DFT results

Al2Ni2O5 in C2/m; r²SCAN+U; maximum magnetic moment on an individual atom: 1.66 Bohr magnetons; magnetisation μ0M: 0.00 T; energy advantage of parallel spin alignment over the best alternative arrangement: -48 meV per magnetic atom
Rh2CoSn in I4/mmm; r2SCAN meta-GGA; ΔHf: -0.26 eV atom⁻¹